Simulation summary

BaCrO<sub>3</sub> [P-3m1, #164] was studied in PBE+U, where its ΔE<sub>f</sub> equals -2.57 eV atom⁻¹. Within DFT (r2SCAN), ordered Ba<sub>0.5</sub>Sr<sub>0.5</sub>NbO<sub>3</sub> [Fm-3m, #225] is found to have a ΔE<sub>f</sub> of -3.10 eV atom⁻¹.